Computed values

compound, case, theory, remark, carbon-hydrogen distance in the activated complex (bond being broken) [Å], H-O bond length in the transition state (forming bond) [Å], "absolute value of the transition-state imaginary frequency, frozen slab [1/cm]", net Bader charge of the adsorbate at the transition state [e], zero-point energy correction to the forward activation energy [eV]
the reaction Ru(chd)(CO)3* + O* → Ru(cyclo[CH2CHCHCHCHCH])(CO)3* + OH* on Ru(10-15), "chd: 1,3-cyclohexadiene", rev-vdW-DF2, "the barrier may be far too high, as the path may not begin at the reactant's lowest pose", 1.39, 1.22, 1523, -2.18, -0.19